First-principles data

At the rev-vdW-DF2//r2SCAN+rVV10 level, the etch step (*Ge)GeF3 + F(g) → *Ge• + GeF4(g) (F• breaking the last Ge-Ge back bond; once the site has reacted with 2 HF) on Ge(100) 2×1 with both atoms of every dimer bearing one H (surface unit cell of 1.28 nm²) (remark: not checked against measurements) shows a reaction energy from the separated reactants to the separated products of -2.87 eV.

At the optB88-vdW//rev-vdW-DF2 level, Co(TMEDA)Cl₂* + Si* → Co(TMEDA)Cl* + SiCl* on Co(0001) (tmeda: tetramethylethylenediamine) (remark: this method puts whole depositions too far uphill; a bond is so stretched that an adsorbate may be little more than its pieces; a pose with a barely broken bond is lower) shows an energy change of the surface reaction, each species adsorbed on its own of 0.04 eV.

According to rev-vdW-DF2, the reaction Al(MeCp)I2* → AlI2* + (MeCp)* on Al-terminated D023-ZrAl3(110) (remark: this method puts whole depositions too far uphill) has an energy change of the surface reaction, each species adsorbed on its own of -0.10 eV.

At the RPBE//rev-vdW-DF2 level, CHNH* → HCN* + H* on the Al-terminated Ni₂Al₃(10-11) surface (remark: not checked against measurements) shows an energy change of the surface reaction, each species adsorbed on its own of 0.22 eV.

At the optB88-vdW//rev-vdW-DF2 level, CH₃CH₂I(ad) → CH₃CHI(ad) + H(ad) on EtCp/Ru(0001) (EtCp precoverage 1.9 × 10¹⁴ cm⁻²) (1.59 nm² surface supercell) (remark: not checked against measurements) shows an energy change of the surface reaction, each species adsorbed on its own of 1.54 eV.

At the r2SCAN+rVV10 level, the reaction Si-N + HCl → Si-Cl + H-N of one molecule with one Si-N bond in Hf₂Si₂O₅N₂ glass (at one 1.78 Å bond picked for a low product and as typical, with the attacked Si bonded to 3 O and 1 N, and the leaving N to 3 Si at angles of 116° and 120° to the bond) (remark: this method missed its lab check on reaction energies; a learned potential made the glass; the search is unsure in glasses with a metal; the molecule falls apart with no barrier) shows a ΔrE relative to the infinitely separated molecule and glass, negative if exoergic of -1.18 eV.

According to optB88-vdW//rev-vdW-DF2, the reaction HfCp2Cl2* + H* → HfCpCl2* + CpH* on Si-terminated HfSi(210) (axes b < c < a) (remark: this method puts whole depositions too far uphill) has an energy change of the surface reaction, each species adsorbed on its own of -0.07 eV.

According to HSE06-D3(BJ)//r2SCAN+rVV10 with a CCSD(T) cluster correction, the reaction N-SiHCl2* + H → N-SiCl2* + H2 (hydrogen abstraction by a radical; following N-H* + SiHCl3 → N-SiHCl2* + HCl; the grafted Si is bonded to one NH of the surface) on β-Si₃N₄(0001) surface with 6.0 NH₂/nm² and 6.0 NH/nm² (1.50 nm² surface cell) (remark: not checked against measurements) has a reaction energy from separated reactants to separated products of -0.55 eV, an E(adsorbed products before desorption) − E(separated reactants) of -0.60 eV and a desorption energy E_des of the gaseous product of 0.05 eV.

At the r2SCAN+rVV10//rev-vdW-DF2 level, the surface reaction Al(CH₃CH(CH₂)CH₃)3Cl(ads) + RuCl₃(ads) → Al(CH₃CH(CH₂)CH₃)2Cl(ads) + Ru(CH₃CH(CH₂)CH₃)Cl₃(ads) on RuAl(110) with Al/Ru termination (remark: this method puts whole depositions too far uphill; the slab's lower magnetic state isn't used) shows an energy change of the surface reaction, each species adsorbed on its own of -2.02 eV.

According to optB88-vdW//rev-vdW-DF2, the reaction SiH₂OH* → SiH₂* + OH* on Mo/Si-terminated tetragonal MoSi₂(110) (remark: not checked against measurements) has an energy change of the surface reaction, each species adsorbed on its own of -0.03 eV.

At the rev-vdW-DF2//r2SCAN+rVV10 level, the reaction F* + H* → HF(g) (recombinative desorption) at facing atoms of two dimer rows (Si-F and Si-H) on (001)-(2×1) surface of Si, clean away from the reaction site (surface cell area 2.36 nm²) (remark: not checked against measurements; a state with two lone dangling bonds may have a lower, spin-polarized form) shows a reaction energy to the separated products of 2.42 eV, a reaction energy to the adsorbed products, before desorption of 2.09 eV and an E_des of the gaseous product of 0.33 eV.

At the HSE06-D3(BJ)//r2SCAN+rVV10 level, the etch step (*Ge)GeCl3 + Cl2(g) → *GeCl + GeCl4(g) (Cl2 breaking the last Ge-Ge back bond; once the site has reacted with 2 Cl2) on Cl-covered Si₀.₅Ge₀.₅(100) surface (2×1, 1 Cl on each dimer atom) (site: Ge, initial bonds (Å): Cl 2.17, Cl 2.17, Cl 2.19, Ge 2.57, bond broken: 2.57 Å, cell area: 1.22 nm²) (remark: not checked against measurements; includes the strain of a crowded layer; may include the relief of strain in an etched pit; one random arrangement of the alloy) shows a reaction energy from separated reactants to separated products of -2.87 eV.

At the rev-vdW-DF2 level, the reaction Rh(cod)* → Rh* + cod* on Rh(100) (cod: 1,5-cyclooctadiene) (remark: this method puts whole depositions too far uphill) shows an energy change of the surface reaction, each species adsorbed on its own of 0.39 eV.

At the r2SCAN+rVV10//rev-vdW-DF2 level, Ir(CH₂CHCH₂)₂* → Ir(CH₂CHCH₂)* + CH₂CHCH₂* on Ir(100) (remark: this method puts whole depositions too far uphill) shows an energy change of the surface reaction, each species adsorbed on its own of -0.26 eV.

According to rev-vdW-DF2, CHC(C)NH* → CHC(C)N* + H* on Co/Si-terminated CoSi₂(110) (remark: not checked against measurements) has an energy change of the surface reaction, each species adsorbed on its own of 0.10 eV.

According to optB88-vdW//rev-vdW-DF2, bond scission in adsorbed H₂O₂ to give 2 OH* on Pt(111) (remark: not checked against measurements) has an energy change of the surface reaction, each species adsorbed on its own of -1.61 eV.

According to RPBE//rev-vdW-DF2, the reaction N2H4* → 2 NH2* on Mo(110) precovered with 2.3 acac per nm² (1.75 nm² cell, acac: acetylacetonate) (remark: not checked against measurements; the layer rearranges into a lower form than its reference; the layer has a lower arrangement that the search missed) has an energy change of the surface reaction, each species adsorbed on its own of -2.29 eV.

At the rev-vdW-DF2 level, the reaction Sc(CH3C(O)CHC(CH2)O)(acac)* → Sc(acac)* + CH3C(O)CHC(CH2)O* on Sc/Si-terminated ScSi(010) (axes c < a < b) (acac: acetylacetonate) (remark: this method puts whole depositions too far uphill) shows an energy change of the surface reaction, each species adsorbed on its own of 1.77 eV.

According to RPBE//rev-vdW-DF2, the reaction CH2CNH* → CH2CN* + H* on Al/Cu-terminated η2-CuAl(001) (axes b < c < a) (remark: not checked against measurements) has an energy change of the surface reaction, each species adsorbed on its own of 0.27 eV.

At the RPBE//r2SCAN+rVV10 level, the reaction O-H* + O-Hf(C5H5)(NMe2)2* → (O)2Hf(C5H5)(NMe2)* + HNMe2 (later ligand exchange; following O-H* + HfCp(NMe2)3 → O-Hf(C5H5)(NMe2)2* + HNMe2; the grafted Hf is bonded to one O of the surface) on a-Ta₂O₅ (4.7 OH/nm²) (1.27 nm² surface cell) (remark: not checked against measurements; one patch of a glass that a learned potential made; the starting surface has a lower form) shows a reaction energy to the separated products of -0.87 eV, a ΔE_rxn to the separated products at the best site found of 0.17 eV, a reaction energy to the adsorbed products, before desorption of -0.94 eV and a desorption energy E_des of the gaseous product of 0.08 eV.

According to r2SCAN+rVV10, the reaction H* + H* → H2(g) (recombinative desorption) at two bonded surface atoms (Ga-H and N-H) on otherwise clean GaN(10-10), with one Sc atom in the nearest like top site that isn't bonded to the site (1.32 nm² cell) (remark: not checked against measurements) has a reaction energy to the separated products of 1.97 eV, a reaction energy to the adsorbed products, before desorption of 1.70 eV and an E_des of the gaseous product of 0.27 eV.

According to r2SCAN+rVV10, the reaction Zn-O + HCl → Zn-Cl + H-O of one molecule with one Zn-O bond in InGaZnO₄ glass (for cleavage of one typical 1.95 Å bond between the Zn under attack (bound to 4 O) and the departing O (bound to 2 Zn and 2 In, at 93°, 93° and 127° to that bond)) (remark: this method missed its lab check on reaction energies; a learned potential made the glass; other bonds change too; the search is unsure in glasses with a metal; the molecule falls apart with no barrier; the attacked bond doesn't fully break) has a ΔrE relative to the infinitely separated molecule and glass, negative if exoergic of 1.13 eV.

At the rev-vdW-DF2 level, cyclo[CH(SiH)CHCHCHCH]* → cyclo[CH(Si)CHCHCHCH]* + H* on the Si/Ti-terminated C54-TiSi₂(131) surface (axes a < b < c) (remark: not checked against measurements) shows an energy change of the surface reaction, each species adsorbed on its own of -0.04 eV.

According to r2SCAN on r2SCAN+rVV10 geometries, the reaction Nb-O + H2 → Nb-H + H-O of one molecule with one Nb-O bond in Nb₂O₅ glass (for one representative 1.89 Å Nb–O bond, attacked Nb coordinated by 7 O, leaving O by 2 Nb, Nb–O–Nb angle 139°) (remark: the same calculation in r2SCAN+rVV10 missed its lab check on reaction energies; a learned potential made the glass; other bonds change too; the search is unsure in glasses with a metal; reducing the cations instead may be far more favourable; the attacked bond doesn't fully break) has a ΔrE relative to the infinitely separated molecule and glass, negative if exoergic of 1.34 eV.